Simulation summary

| Crystal | Space group | Case | Functional | Result | experiment |
|---|---|---|---|---|---|
| TiSi₂C₃ | P3m1, #156 | - | PBE0 | calculated energy band gap 2.7 eV | - |
| Hf₂ZrSiO₈ | R3m, #160 | - | PET-OMat-S (machine-learned potential) | V/N 10 Å3/atom | - |
| Ru4Cu3Al3 | C2/m | -1.5% biaxial strain in the (001) plane | DFT (PBEsol) | density of states within about 0.2 eV of the Fermi energy 0.754 states/eV per atom; strain-induced change in total energy 3.214 meV atom⁻¹; ⟨σ∥⟩ (tension positive) -2.646 GPa | - |
| Cd₅MgS₂Se₄ | P3m1, #156 | - | DFT (PBEsol) | formation energy -0.7 eV per atom | - |
| In₄Sb₂STe₈ | C2/m, #12 | - | r²SCAN+rVV10 | V/N 31 Å3/atom | - |
| Pb₃CdSeTe₃ | Amm2, #38 | applied [010]–[100] shear of +2.4% | GFN1-xTB (tight binding) | strain-induced change in total energy 0.690 meV atom⁻¹; shear stress σs 0.321 GPa | - |
| PF₅ | I4/m, #87 | - | PBE+D3(BJ) | lowest zone-center optical phonon frequency (negative if imaginary) -410.1 1/cm; average electronic part of the relative permittivity 1.909; directionally averaged long-wavelength refractive index 1.381; optical birefringence (extraordinary minus ordinary) 0.089 | - |
| WMoN2 | P-3m1 | +2.25% shear strain between [1-100] and [0001] | DFT (PBEsol) | nearest-neighbor distance averaged over all atoms 2.149 Å; shortest bond length from N to its first coordination sphere 2.148 Å; first-shell N bond distance (max.) 2.188 Å | - |
| ruthenium iridium oxide RuIr₃O₈ | R-3, #148 | - | MACE-MPA-0 (machine-learned potential) | formation energy -0.9 eV per atom | - |
| ScAuC2 | P4/nmm | - | PET-OMat-S (machine-learned potential) | V/N 13 Å3/atom | - |
| Cu2TlSe2 | I4/mmm | on the lattice of Ag2TlSe2 | vdW-DF-cx | density of states within about 0.2 eV of the Fermi energy 0.698 states/eV per atom | - |
| O2-LiCoO₂ | P6₃mc, #186 | -2.25% biaxial strain in (0001), no Poisson relaxation | rSCAN | calculated min. direct gap 1.984 eV | - |
| indium gallium oxide InGaO₃ | Cm, #8 | +1.5% [010] uniaxial strain | DFT (PBEsol) | calculated min. direct gap 1.458 eV | unstrained InGaO3 (β-Ga2O3 type, C2/m): band gap = 3.3 eV (approximate) |
| ordered NbAs₀.₅P₀.₅ | Imm2, #44 | -0.5% [100] uniaxial strain | DFT (PBE) | V/N 17 Å3/atom | - |
| cadmium tin magnesium oxide Cd₂SnMgO₄ | Pmm2, #25 | (001) in-plane biaxial strain of -1.6% | DFT (PBE) | lattice constant a 3.520 Å; unit-cell edge length b 7.349 Å; lattice constant c 5.037 Å; crystallographic density Dx 5.503 g/cm³; nearest-neighbor distance averaged over all atoms 2.082 Å; shortest bond length from Sn to its first coordination sphere 2.178 Å | - |
| iron cobalt nickel boride FeCo₂NiB₄ | Pm, #6 | - | PET-OMat-S (machine-learned potential) | lowest zone-center optical phonon frequency (negative if imaginary) 185.4 1/cm | - |